Crystal  Space group  Functional  Result
GdAgTe2  P-421m  r2SCAN+rVV10  largest local moment 7.02 μB; magnetization 0.00 T; magnetic energy difference ΔE = E_other − EFM (lowest-energy other order) -1 meV per magnetic atom
In2ZrF6  P-3m1  HSE06+D3  ΔEf -2.9 eV/atom
1T-MoS2  P-3m1  r2SCAN, from the optical spectrum  plasma frequency ωp of the free electrons 3.53 eV
Fe4Co3  R-3m  r2SCAN+DMFT at 600 K with a fixed double counting  resistivity change with the assumed scattering rate scaled by 0.1 13 %; paramagnetic-state power factor at 600 K from dynamical mean-field theory 0.0 μW/(cm K²); electronic thermal conductivity κe in the paramagnetic state at 600 K from DMFT 23.4 W/m-K